Simulation summary

polar Pca2₁ orthorhombic ZrO<sub>2</sub>, epitaxially strained to the (011) plane of the polar phase at +3% biaxial strain, in its own lowest-energy orientation
functional: r²SCAN
remark: not checked against measurements
energy difference from the polar Pca2_1 film, E − E<sub>film</sub>(Pca2_1): 0.0 meV per formula unit